DFT results

The reaction OH* + CF3COOH → O2CCF3* + H2O on amorphous Al$_2$O$_3$ with 7.2 OH per 100 Å² of surface (simulation cell cross-section 1.11 nm²) was studied in r2SCAN+rVV10 (remark: one patch of a glass that a learned potential made; the slab has a lower form), where its Al–O bond length of the newly formed bond in the product equals 1.84 angstrom.
Within r2SCAN+rVV10, the reaction O-AlCl2* + H2O → O-AlCl(OH)* + HCl (co-reactant's ligand exchange; following O-H* + AlCl3 → O-AlCl2* + HCl; the grafted Al is bonded to one O and one OH of the surface) on amorphous InGaZnO$_4$ with 6.9×10¹⁴ OH/cm² (periodic surface cell, 1.16 nm²) (remark: one patch of a glass that a learned potential made) is found to have a length of the newly formed Al-O bond in the product of 1.70 angstrom.
Within r2SCAN+rVV10, the reaction O-AlCl2* + H2O → O-AlCl(OH)* + HCl (co-reactant's ligand exchange; following O-H* + AlCl3 → O-AlCl2* + HCl; the grafted Al is bonded to one O and one OH of the surface) on α-cristobalite SiO2(101) with 4.9 single silanols per nm² (1.63 nm² cell) is found to have a length of the newly formed Al-O bond in the product of 1.73 angstrom.
Within r2SCAN+rVV10, the reaction AlMe2(OiPr) → AlMe(OiPr)* + Me* (AlMe2(OiPr) = isopropoxodimethylaluminium) on amorphous HfO$_2$ with 6.7 OH per 100 Å² of surface (simulation cell cross-section 1.19 nm²) (remark: one patch of a glass that a learned potential made) is found to have an Al–O bond length of the newly formed bond in the product of 1.77 angstrom and a C–Hf bond length of the newly formed bond in the product of 2.30 angstrom.